r2SCAN meta-GGA run on C1 N1 Os4 Tc4 (space group P6̄m2, no. 187) finished: density = 15.90 g cm⁻³, energy relative to competing phases = 24 meV atom⁻¹, E_coh = 7.09 eV per atom, electronic density of states at the Fermi level N(EF) = 0.45 per eV per atom
r2SCAN meta-GGA run on Al2 Hf1 N4 Zn1 (space group Pmn2₁, no. 31) finished: density = 6.21 g cm⁻³, E_coh = 5.61 eV per atom
r²SCAN+U run on ZnNi4O5 (space group I4/m) finished: density = 6.82 g cm⁻³, energy relative to competing phases = 23 meV atom⁻¹
r2SCAN meta-GGA run on Fe8 Ni1 Rh3 (space group P4/mmm, no. 123) finished: density = 8.93 g cm⁻³, energy relative to competing phases = 37 meV atom⁻¹, E_coh = 4.99 eV per atom, electronic density of states at the Fermi level N(EF) = 0.61 per eV per atom